Computed values

At the r²SCAN level, the (100) surface of Cu₂Rh₅Mn (space group I4/mmm, No. 139) (d_slab = 7.5 Å) shows a magnetic moment of 0.3 μB per atom. At the r²SCAN level, Ga₂Al₆As₆BiSb (space group Cm, No. 8) shows a volume of 25 Å³ per atom. At the r2SCAN+SOC level, the point defect Ga_Cu in CuPt₇ (space group Fm3̄m, No. 225) (1 in every 4 substituted) (remark: doubtful: it includes the strain energy of another functional's geometry) shows a substitution energy of -1.2 eV. According to PBEsol, the (112̄0) surface of Bi₂AgPt (space group P3̄m1, No. 164) (d_slab = 8.9 Å) has a density of states within about 0.2 eV of the Fermi level of 0.525 states/eV per atom. At the PBEsol level, the (100) surface of Ag3AsS4 (space group I-42m) (14.1 Å film) shows an electron affinity of 5.2 eV. According to LDA, PbCo₁₁Si₄ (space group Pm3̄m, No. 221) (remark: doubtful: the cell and its end members may not have kept one structure) has an energy of mixing from Co11Si5 and Co11Pb5 in the Pm-3m structure of 105.5 meV/atom. According to r²SCAN, the (110) surface of Rh8Pd (space group I4/mmm) (11.4 Å film) has a density of states within about 0.2 eV of the Fermi level of 1.530 states/eV per atom. At the mTASK level, a free-standing 2D crystal of ZrHf₂S₃Se₃ (space group P31m, No. 157) (3-layer) shows a calculated smallest direct gap of 2.263 eV. At the vdW-DF3-opt2 level, the (112̄0) surface of Pb₃Se₂Te (space group P3̄m1, No. 164) (d_slab = 8.8 Å) shows an ionization energy of 5.0 eV. According to SG4, the (110) surface of GaMg₄Ba₅ (space group P4/mmm, No. 123) (d_slab = 8.8 Å) has a work function of 2.5 eV. At the r²SCAN level, the (101̄0) surface of Ga₃PdSc₂ (space group P6₃/mmc, No. 194) (d_slab = 4.6 Å) shows a work function of 3.5 eV. According to r2SCAN+SOC, SnAg₃Mg₃ (space group P6₃/m, No. 176) has a density of states within about 0.4 eV of the Fermi level of 0.261 states/eV per atom. According to r²SCAN, the (110) surface of NiCrN₂ (space group I4̄2d, No. 122) (d_slab = 7.6 Å) (remark: doubtful) has a work function of 5.3 eV. At the r²SCAN level, AgCu₃Li₄Sr₄O₈ (space group Pm, No. 6) shows a formation energy of -1.9 eV per atom. According to MACE-MPA-0 (machine-learned potential), the point defect As_S (site 2 of 2) in W₃TaS₂Se₆ (space group P3m1, No. 156) (1 in every 6 substituted) (remark: doubtful: it includes the strain energy of another functional's geometry) has a substitution energy of 1.6 eV. At the r²SCAN level, the neutral point defect Vac_Se (next to 4 Zn) in Zn₃Hg₃Se₂Te₄ (space group Pmm2, No. 25) (24-atom simulation cell) shows a mean outward shift of the defect site's first shell of neighbours of -0.302 Å and a largest shift of a host atom of 1.501 Å. According to OFR2, Ba2AuCu (space group R3m) has a density of states within about 0.2 eV of the Fermi level of 0.679 states/eV per atom and a mean Fermi velocity of 3.436 10⁵ m/s. At the r²SCAN level, the (100) surface of V4WRu (space group Cmmm) (6.3 Å film) shows a mean distance to the nearest neighbour of 2.556 Å, a distance between the film's outermost nuclei of 4.229 Å and a shortest distance between two atoms of 2.516 Å. At the MACE-MPA-0 (machine-learned potential) level, the point defect As_Si in pyrite-type SiN₂ (1 in every 8 substituted) shows a substitution energy of 3.9 eV. At the HSE06 level, the (101) surface of Cu₂SiSe₄ (space group I4̄2m, No. 121) (d_slab = 4.7 Å) shows a density of states within about 0.2 eV of the Fermi level of 0.739 states/eV per atom. According to WC, the point defect Pb_Al in purple gold (AuAl₂) (1 in every 16 substituted) (remark: doubtful: it includes the strain energy of another functional's geometry) has a substitution energy of 1.5 eV. At the MS-PBEl level, the (100) surface of Sr2CaAu (space group Pnma) (11.9 Å film) shows a work function of 2.5 eV. At the PBEsol level, Sr₂RbCsCl₆ (space group Cmmm, No. 65) shows an elastic Debye temperature of 184.8 K. Experiment gives TiSi (Pnma) a formation enthalpy of -164.6 kJ/mol, or -0.853 eV/atom (298 K). At the PBEsol level, titanium monosilicide (space group Cmmm, No. 65) (remark: doubtful: a label or description may not fit the structure that was computed) shows a formation energy of -0.6 eV per atom.